formula & space group & theory & result \\
\hline
Sc5Co & C2/m & r²SCAN & density 3.59 g/cm³; energy above competing phases 36 meV/atom; cohesive energy 4.21 eV/atom; states at Fermi level 0.77 per eV per atom \\
cubic VSc$_{3}$O$_{6}$ & Ia$\bar{3}$, cubic & r2SCAN+rVV10 & density 4.10 g/cm³; energy above competing phases 24 meV/atom; cohesive energy 7.05 eV/atom \\
V6CrGe & Pm-3 & r²SCAN & density 6.78 g/cm³; energy above competing phases 19 meV/atom; cohesive energy 4.61 eV/atom; states at Fermi level 0.51 per eV per atom \\
cubic Na3SbSe4 & I-43m & r2SCAN+rVV10 & density 4.12 g/cm³; energy above competing phases 0 meV/atom; cohesive energy 3.00 eV/atom \\